First-principles data

compound, symmetry, theory, DOS near E_F (about ±0.4 eV) [states/eV per atom]
Sr8Sb5Te, I-4, DFT (r2SCAN), 0.563